## 2H-MoS2, Co(Mo), 1 of 8 replaced
DFT (LDA) results
remark: doubtful: it includes the strain energy of another functional's geometry
substitution energy E_sub: 3.96 eV

## La3CuO6, (110)-oriented film, approximately 10 Å thick, indexed in the ordered unit cell, with Se on the outermost O sites
DFT-PBEsol results
average nearest-neighbour interatomic distance: 2.106 Å
separation of the outermost nuclei along the surface normal: 10.06 Å
shortest interatomic distance between a substituted site and the remainder of the film: 2.308 Å

## Ta2Mo in P-3m1, Zr substituting for Ta (next to 6 Mo and 2 Ta), 1 in 24
r²SCAN+SOC results
electronic DOS in a window of about ±0.4 eV centered on the Fermi energy: 0.977 states/eV per atom

## CrMoCN in P3m1, (11-20) slab, 7.0 Å thick layer
DFT-r2SCAN results
calculated band gap E_g: 0.00 eV

## Zr3Nb2N5 in C2/m, (110) slab, 12.0 Å thick layer
WC results
electronic DOS in a window of about ±0.2 eV centered on the Fermi energy: 0.360 states/eV per atom

## ZnAl2Se4 in I41/amd, Ti(Al), 1 of 8 replaced
DFT (LDA) results
cell spin magnetic moment: 1 μ_B
largest local magnetic moment (spin contribution): 0.980 μ_B

## ordered Cd0.5Hg0.5Te in P3m1
mBEEF results
calculated HOMO-LUMO gap: 0.000 eV

## Cd3ZnSe2Te2 in Pm, Cu(Cd) (site 2 of 3), 1 of 12 replaced
DFT-PBEsol results
substitution energy E_sub: 1.44 eV

## CaNiCu4 in P-6m2, Mg(Ca), 25% Mg doping
DFT-HSE06 results
electronic DOS in a window of about ±0.4 eV centered on the Fermi energy: 0.276 states/eV per atom

## L12 VCo3
rMS-RPBEl results
electronic DOS in a window of about ±0.4 eV centered on the Fermi energy: 0.736 states/eV per atom

## SnPtS2Se2 in C2/m, freestanding sheet, 1 layer thick
r²SCAN+D3(BJ) results
spectral absorptance of the suspended film at a wavelength of 589 nm: 3.933 %
spectral absorptance of the suspended film at a wavelength of 193 nm: 13.08 %

## AgF3 in Im-3
r²SCAN-L results
electronic DOS in a window of about ±0.4 eV centered on the Fermi energy: 0.266 states/eV per atom